ThRhSi3 (No. 107), neutral native thorium interstitial (Th_{i}), 25-atom cell; r2SCAN+SOC; DOS near EF (about ±0.4 eV) 0.364 states/eV per atom
TaNbN2 (No. 25); PBEsol; DOS near EF (about ±0.4 eV) 0.095 states/eV per atom
HgSiN2 (No. 160), neutral hydrogen interstitial (H_{i}), 28-atom cell; PBE (remark: doubtful: the average over energy may be far from the value at the Fermi level itself, and can even change the other way); DOS near EF (about ±0.4 eV) 0.114 states/eV per atom
Cu3SbSe4 (No. 121), iodine atom occupying a selenium lattice site (I_{Se}), 1 in 16; PBE; DOS near EF (about ±0.4 eV) 0.462 states/eV per atom
Zr4PtPd3SiGe3 (No. 6); PBE; DOS near EF (about ±0.4 eV) 0.324 states/eV per atom; alloy formation enthalpy from the Pm parent compounds Zr4PtPd3Si4 and Zr4PtPd3Ge4 -0.287 meV atom⁻¹
NbSSe (No. 187), neutral niobium vacancy (V_{Nb}) (next to 6 S), 24-atom cell; LDA; DOS near EF (about ±0.4 eV) 0.628 states/eV per atom
Co3Pt2Ni2 (I4/mmm); r²SCAN; DOS near EF (about ±0.4 eV) 0.987 states/eV per atom; spin polarization near the Fermi level -68.12 %; largest single-site spin moment (m_max) 2.066 Bohr magnetons
LaNiSi (No. 109), zinc atom occupying a nickel lattice site (Zn_{Ni}), under -1.5% of biaxial strain in the (001) plane (on the ordered crystal's own axes), 1 in 10; LDA; DOS near EF (about ±0.4 eV) 0.784 states/eV per atom
Si2CGe (No. 156), neutral silicon-on-germanium antisite defect (Si_{Ge}) (site 1 of 3), 36-atom cell; r²SCAN; DOS near EF (about ±0.4 eV) 0.167 states/eV per atom
A15 Cr3Si; PBEsol; DOS near EF (about ±0.4 eV) 0.678 states/eV per atom
γ-TiAl (P4/mmm); PBEsol; DOS near EF (about ±0.4 eV) 0.876 states/eV per atom
Ag6AlSb (No. 25); PBEsol; DOS near EF (about ±0.4 eV) 0.251 states/eV per atom
TaSnSe4 (No. 164), zirconium atom occupying a tantalum lattice site (Zr_{Ta}), 1 in 4; LDA; DOS near EF (about ±0.4 eV) 0.299 states/eV per atom
NbMoN2 (No. 156), neutral molybdenum-on-niobium antisite defect (Mo_{Nb}) (site 2 of 2), 32-atom cell; PBE; DOS near EF (about ±0.4 eV) 0.335 states/eV per atom
MoSTe (Pm), Bi substituting for Te (site 2 of 4), 25% Bi; r2SCAN+D3(BJ); DOS near EF (about ±0.4 eV) 0.436 states/eV per atom
Li2CSe3 (No. 193); r²SCAN; DOS near EF (about ±0.4 eV) 0.120 states/eV per atom
VAl (P-6m2), neutral Al-on-V antisite, 36-atom cell; SCAN; DOS near EF (about ±0.4 eV) 0.700 states/eV per atom
CuCrSe2 (R3m); r²SCAN; DOS near EF (about ±0.4 eV) 0.153 states/eV per atom; spin polarization near the Fermi level 73.20 %; largest single-site spin moment (m_max) 3.183 Bohr magnetons
Fe3Pt2Pd3Ni4 (No. 10), copper atom occupying a nickel lattice site (Cu_{Ni}) (next to 4 Fe, 2 Ni, 3 Pd and 3 Pt), 25% Cu; r²SCAN; DOS near EF (about ±0.4 eV) 0.633 states/eV per atom; spin polarization near the Fermi level -54.56 %; M_tot per cell 14.01 Bohr magnetons; largest single-site spin moment (m_max) 3.409 Bohr magnetons
VSiC2 (No. 160), indium atom occupying a vanadium lattice site (In_{V}), 1 in 7; PBEsol; DOS near EF (about ±0.4 eV) 0.421 states/eV per atom
HfTi3N4 (No. 166), zirconium atom occupying a titanium lattice site (Zr_{Ti}) (site 2 of 2), 1 in 12; PBE; DOS near EF (about ±0.4 eV) 0.381 states/eV per atom
Pt6GaSn (No. 123), neutral platinum vacancy (V_{Pt}) (next to 8 Pt and 4 Sn), 32-atom cell; PBEsol; DOS near EF (about ±0.4 eV) 0.467 states/eV per atom
VPBr (No. 186), chlorine atom occupying a bromine lattice site (Cl_{Br}), 1 in 8; LDA (remark: doubtful); DOS near EF (about ±0.4 eV) 0.711 states/eV per atom; spin polarization near the Fermi level -1.57 %
ZrTiSi4 (No. 22), arsenic atom occupying a silicon lattice site (As_{Si}) (next to 9 Si, 2 Ti and 3 Zr), 6.25% As; PBEsol; DOS near EF (about ±0.4 eV) 0.311 states/eV per atom